{"compound": "GaZr4N3", "space_group": "P6_3/mmc", "system": "neutral N monovacancy (V_N), N-rich conditions", "method": "r²SCAN", "formation energy [eV]": 3.75}
{"compound": "Cu2GaAlSe4", "space_group": "I-4", "system": "neutral Se monovacancy (V_Se), Se-rich conditions", "method": "r²SCAN", "formation energy [eV]": 3.19}
{"compound": "YScO3", "space_group": "Pnma", "system": "neutral O vacancy, O-rich", "method": "r²SCAN", "formation energy [eV]": 7.01}
{"compound": "Re2O5(SO4)2", "space_group": "Pba2", "system": "neutral O vacancy, O-rich", "method": "r²SCAN+rVV10", "formation energy [eV]": 2.02}
{"compound": "half-Heusler HfNiSn", "space_group": "F-43m", "system": "neutral Ni vacancy, Ni-rich", "method": "r²SCAN", "formation energy [eV]": 2.35}
{"compound": "Zr2MnFe3", "space_group": "P6_3/mmc", "system": "neutral Fe monovacancy (V_Fe), Fe-rich conditions", "method": "r²SCAN", "formation energy [eV]": 2.88}
{"compound": "CuAu-type NiPt", "system": "neutral Ni monovacancy (V_Ni), Ni-rich conditions", "method": "r²SCAN", "formation energy [eV]": 1.06}
{"compound": "LiGeTe2", "space_group": "P-1", "system": "neutral Te monovacancy (V_Te), Te-rich conditions", "method": "r²SCAN+rVV10", "formation energy [eV]": 0.59}
{"compound": "Mg2InPN4", "space_group": "Pc", "system": "neutral N monovacancy (V_N), N-rich conditions", "method": "r²SCAN", "formation energy [eV]": 3.34}
{"compound": "CuTi6N4", "space_group": "R-3m", "system": "neutral N vacancy, N-rich", "method": "r²SCAN", "formation energy [eV]": 3.73}
{"compound": "Ni2CoTi3(PO4)6", "space_group": "R3", "system": "neutral O vacancy, O-rich", "method": "r²SCAN+U", "formation energy [eV]": 4.07}
{"compound": "theta-CuAl2", "space_group": "I4/mcm", "system": "neutral Cu monovacancy (V_Cu), Cu-rich conditions", "method": "r²SCAN", "formation energy [eV]": 1.13}
{"compound": "Nb8Ga", "space_group": "Fmmm", "system": "neutral Nb monovacancy (V_Nb), Nb-rich conditions", "method": "r²SCAN", "formation energy [eV]": 1.51}
{"compound": "ScMoO4", "space_group": "Pbcn", "system": "neutral Mo vacancy, Mo-rich", "method": "r²SCAN", "formation energy [eV]": 3.72}
{"compound": "ThUCu4Si4", "space_group": "P4/mmm", "system": "neutral Cu vacancy, Cu-rich", "method": "r²SCAN", "formation energy [eV]": 1.04}
{"compound": "wurtzite CdSe", "system": "neutral Se monovacancy (V_Se), Se-rich conditions", "method": "r²SCAN+rVV10", "formation energy [eV]": 2.98}
{"compound": "BiPt2O4", "space_group": "I4_1/a", "system": "neutral Bi monovacancy (V_Bi), Bi-rich conditions", "method": "r²SCAN", "formation energy [eV]": 4.07}
{"compound": "CaCd2As2", "space_group": "P-3m1", "system": "neutral Cd monovacancy (V_Cd), Cd-rich conditions", "method": "r²SCAN", "formation energy [eV]": 1.50}
{"compound": "La2SbTe3", "space_group": "P4/nmm", "system": "neutral Te vacancy, Te-rich", "method": "r²SCAN+rVV10", "formation energy [eV]": 0.12}
{"compound": "monoclinic SrAl2O4", "system": "neutral O monovacancy (V_O), O-rich conditions", "method": "HSE", "formation energy [eV]": 6.23}
{"compound": "BaIn2P2", "space_group": "P6_3/mmc", "system": "neutral In monovacancy (V_In), In-rich conditions", "method": "r²SCAN", "formation energy [eV]": 2.82}
{"compound": "Mn2Fe5Al", "space_group": "P4/mmm", "system": "neutral Fe monovacancy (V_Fe), Fe-rich conditions", "method": "r²SCAN", "formation energy [eV]": 1.80}
{"compound": "Sc6WO12", "space_group": "R-3", "system": "neutral Sc vacancy, Sc-rich", "method": "r²SCAN", "formation energy [eV]": 13.12}
{"compound": "ScHf2N3", "space_group": "P63mc", "system": "neutral N vacancy, N-rich", "method": "r²SCAN", "formation energy [eV]": 4.00}